Calculated properties

LAK on r2SCAN geometries gives a Ga atom (bonded to 4 O; 3.44 Å from the defect) at an O vacancy holding one H (charge +1; as H on metal; the missing O was bonded to 3 In and 1 Zn; nearest metals Zn at 1.9 Å, In at 2.0 Å, In at 2.4 Å, In at 2.4 Å and Ga at 3.5 Å) in glassy InGaZnO4 (remark: such values missed their lab check; a learned potential made the glass) a ⁷¹Ga QCC (C_Q) of 11.9 MHz.